Calculated properties

## H-terminated Ge(111) (one H per surface Ge atom), etch step (*Ge)SiH3 + H2O(g) → *GeH + SiH3(OH)(g) (H2O breaking the last Si-Ge back bond), 1.25 nm² cell
HSE06-D3(BJ)//r2SCAN+rVV10 with a CCSD(T) cluster correction results
remark: r2SCAN+rVV10 missed its lab check on barriers
activation barrier relative to the adsorbed reactants: 1.37 eV
transition-state energy minus the sum of the isolated reactant energies: 1.27 eV
backward barrier from the surface-bound products: 1.85 eV
overall activation energy (maximum energy rise from any state to any later state, desorption included): 1.37 eV

## otherwise H-covered Si(001)-2×1, reaction AsHC(CH3)3* → AsH2* + CH2C(CH3)2(g) (β-hydride elimination; the group's β H atom goes to the As atom that bore the alkyl) at the two atoms of one dimer (Si-AsHC(CH3)3 and Si-H), 2.36 nm² cell
HSE06-D3(BJ)//r2SCAN+rVV10 results
remark: not checked against measurements; a lower path may exist; a spin crossing wasn't calculated; a structure isn't fully relaxed; the saddle may be that of another motion
forward reaction barrier, Ea,fwd: 2.26 eV
backward barrier from the adsorbed products: 1.30 eV

## otherwise H-covered Si(001)-2×1, reaction Si2H5* → SiH* + SiH4(g) (elimination from an adsorbed fragment; the group's SiH3 leaves with one of its own H atoms) at the two atoms of one dimer (Ge-Si2H5 and Ge-H), 2.36 nm² cell
RPBE//r2SCAN+rVV10 results
remark: not checked against measurements
forward barrier, highest climb from a minimum to a saddle point: 1.80 eV

## amorphous Al2O3 with 7.2 F/nm², ligand transfer F* + SiBr4 → Br* + SiFBr3, which hands Br to a top Al atom (originally bonded to 2 O and 2 F), 1.11 nm² cell
r2SCAN+rVV10 results
remark: this method missed its lab check on barriers; one patch of a glass that a learned potential made; the surface is metastable, as it has a lower form
activation barrier relative to the adsorbed state: 0.73 eV
relative energy of the transition state, with the separated reactants as zero: 0.06 eV
backward barrier from the adsorbed product state: 0.75 eV
overall energy barrier, desorption included (largest energy rise from any state to any later state): 0.73 eV